First-principles data

Compound  Symmetry  Functional  Mean Bader atomic volume of platinum [Å^3]  Mean Bader atomic volume of indium [Å^3]  Mean Bader atomic volume of silicon [Å^3]  Mean Bader atomic volume of oxygen [Å^3]
cubic PtIn6Si2O9  Fm-3m  DFT-r2SCAN  26.0  15.8  2.8  13.4